DFT results

formula & case & method & remark & result \\
\hline
SiH$_2$Cl$_2$ on clean Si(100)-p(2×2) with buckled dimers & molecularly adsorbed at 0.85 per nm² & RPA+rSE@PBEsol//r2SCAN+rVV10 & not checked against measurements; at best metastable, as a reacted form is lower in r2SCAN+rVV10 & adsorption energy E$_{ads}$ (negative = exothermic) -0.43 eV \\
RuCp2 adsorbed on α-cristobalite SiO2(101) with 4.9 F per nm² & coverage 0.61 per nm², intact & RPA+rSE@PBEsol//r2SCAN+rVV10 & not checked against measurements & adsorption energy E$_{ads}$ (negative = exothermic) -0.41 eV \\
HfBr$_4$ on hydroxylated α-Al$_2$O$_3$(0001) with 15.3 bridging OH per nm² & molecularly adsorbed at 0.73 per nm² & ωB97M-V//r2SCAN+rVV10 & not checked against measurements & adsorption energy E$_{ads}$ (negative = exothermic) -2.97 eV \\
aniline adsorbed on Ru(0001), with a full layer of H in fcc hollows & coverage 0.99 per nm², intact & RPA@PBEsol//r2SCAN+rVV10 & not checked against measurements & adsorption energy E$_{ads}$ (negative = exothermic) -0.58 eV \\
amorphous HfO$_2$ with 6.7 F per nm², with adsorbed HfCl$_4$ & molecularly adsorbed at 0.84 per nm² & RPA@PBEsol//r2SCAN+rVV10 & not checked against measurements; one small patch, and a learned potential made the glass; the surface is metastable, as it has a lower form; a bond of the surface opens & adsorption energy E$_{ads}$ (negative = exothermic) -1.79 eV \\
MoF$_5$ on the (110) surface of molybdenum precovered with 10.7 hydrogen atoms per nm² & periodic surface cell of 1.12 square nanometres & r2SCAN+rVV10//rev-vdW-DF2 & the same calculation in rev-vdW-DF2 missed its lab check on clean surfaces; an adsorbed state may be short-lived & E$_{ads}$ (negative if bound) -3.63 eV \\
C$_6$H$_6$ on the mixed nitrogen/titanium-terminated TiN (100) surface & - & RPBE//rev-vdW-DF2 & the same calculation in rev-vdW-DF2 missed its lab check & E$_{ads}$ (negative if bound) 0.36 eV; formation energy referenced to gas-phase CH$_4$ and H$_2$ 7.36 eV \\